r2SCAN+rVV10 with HSE06 band edges run on 1L-Bi2Te2S/1L-ZrNCl finished: electron barrier from the lower sheet into the upper = -0.369 eV
r2SCAN+rVV10 run on NiBr2(0001)/trigonal SiO2(10-10) finished: interface dipole = 0.0535 eV
r2SCAN+rVV10 run on Au(110)/KTbS2(10-14) (remark: this method failed a lab check: work of separation) finished: work of separation = 1.14 J/m²
r2SCAN+rVV10 run on AlO2H(100)/BaSnO3(100) finished: work of separation = 0.920 J/m², shortest distance across = 2.04 Å, interface dipole = 0.263 eV
r2SCAN+rVV10 run on ScAl3(110)/NaAlF4(010) (remark: this method failed a lab check: work of separation) finished: work of separation = 0.405 J/m²
r2SCAN+rVV10 with HSE06 band edges run on cubic CdS(110) with a SrCuAs(10-12) overlayer finished: valence offset (film less substrate) = 2.18 eV, conduction offset (film less substrate) = 0.592 eV
r2SCAN+rVV10 run on AgYTe2(001)/SiO2(001) [P4_12_12] finished: shortest distance across = 2.06 Å
r2SCAN+rVV10 run on YPt3(110)/MgGeAs2(110) (remark: this method failed a lab check: work of separation) finished: work of separation = 2.87 J/m²
r2SCAN+rVV10 run on MoO3(100)/P(010) finished: work of separation = 0.255 J/m², shortest distance across = 2.96 Å, interface dipole = 1.74 eV
r2SCAN+rVV10 run on I4/mmm ZrH2(101) on P-3m1 SrMg2Bi2(10-11) (remark: this method failed a lab check: work of separation) finished: work of separation = 0.853 J/m²
r2SCAN+rVV10 run on SrS(100)/Ag2BaGeS4(001) finished: work of separation = 0.412 J/m², shortest distance across = 2.65 Å, interface dipole = -0.775 eV
r2SCAN+rVV10 with HSE06 band edges run on P63/mmc K3P(0001) on Pnma GdScO3(110) (remark: 4f levels left out) finished: valence offset (film less substrate) = 3.82 eV, conduction offset (film less substrate) = -1.59 eV
r2SCAN+rVV10 run on Pm-3m FeNi3(111) on Cmc21 Si2N2O(010) (remark: this method failed a lab check: work of separation) finished: work of separation = 2.36 J/m²
r2SCAN+rVV10 run on P42/mnm MoO2(101) on P21/c Pb2O3(10-2) finished: shortest distance across = 1.70 Å, interface dipole = -0.643 eV
r2SCAN+rVV10 run on 1L-ZrSeS/1L-WSe2 finished: binding energy = 15.5 meV/Å², spacing = 3.42 Å, interface dipole = 0.0860 eV
r2SCAN+rVV10 run on SrMoO4(001)/La2TiO5(001), fit 2 finished: work of separation = 1.34 J/m², shortest distance across = 1.96 Å, interface dipole = 1.07 eV
r2SCAN+rVV10 run on Sn(101)/Rb2Te(111) finished: shortest distance across = 3.05 Å, interface dipole = 2.06 eV
r2SCAN+rVV10 with HSE06 band edges run on Fm-3m Ag(111) on P-3m1 Nd2O3(0001) (remark: this method failed a lab check: a barrier's change between two metals on one substrate; 4f levels left out) finished: electron barrier = 2.09 eV, hole barrier = 3.18 eV
r²SCAN run on amorphous SiO2/HfO2 gate stack with 50% B–50% Ga oxide dipole layer (remark: a learned potential made the glass) finished: threshold shift = -0.056 V, added thickness = 2.12 Å, energy per cation from its crystalline oxide = 0.214 eV
r2SCAN+rVV10 run on Li3NbO4(100)/AlNbO4(001) finished: work of separation = 0.951 J/m², shortest distance across = 1.91 Å, interface dipole = -0.605 eV
r2SCAN+rVV10 run on P63/mmc Zr(0001) on Fm-3m ZrO2(111) (remark: this method failed a lab check: work of separation) finished: work of separation = 2.06 J/m²
r2SCAN+rVV10 run on Sr2ZnN2(001)/BaO(100) finished: work of separation = 1.53 J/m², shortest distance across = 2.49 Å, interface dipole = -0.306 eV
r2SCAN+rVV10 run on Ag2GeO3(001)/SnO2(110), fit 2 finished: work of separation = 1.73 J/m², shortest distance across = 2.07 Å, interface dipole = -0.328 eV
r2SCAN+rVV10 with HSE06 band edges run on CaNb2O6(100) with an InGaN2(100) [wurtzite (11-20)] overlayer finished: valence offset (film less substrate) = 2.16 eV, conduction offset (film less substrate) = -1.53 eV